| compound | case | method | remark | result |
|---|---|---|---|---|
| low-density a-InGaZnO4 model with ρ = 5.53 g·cm⁻³ | O atom (neighbours Ga at 1.83 Å (which has 4 O), In at 2.07 Å (5 O), In at 2.27 Å (5 O); 2.6 Å from the defect) at interstitial H (charge -1; as H on metal; nearest metals In at 1.9 Å, In at 2.0 Å, In at 3.6 Å, In at 3.7 Å and In at 3.7 Å) | r2SCAN | such values missed their lab check; a learned potential made the glass; usually not the lowest form at this charge | ¹⁷O quadrupolar coupling constant C_Q 3.69 MHz; quadrupolar asymmetry parameter ηQ 0.71 |
| α-cristobalite SiO2(101) with single silanols (one OH per surface Si) at 4.9 per nm² | reaction O-HfCl3* + Me2NNH2 → O-HfCl2(NHNMe2)* + HCl (co-reactant's ligand exchange; following O-H* + HfCl4 → O-HfCl3* + HCl; the grafted Hf is bonded to one O and one OH of the surface), 1.63 nm² surface cell | ωB97M-V//r²SCAN+rVV10 | not checked against measurements | binding energy before reaction (negative if bound) -1.28 eV; energy change on going from the separated reactants to the separated products 0.16 eV; reaction energy from separated reactants to adsorbed products, before desorption -0.22 eV; product desorption energy 0.38 eV |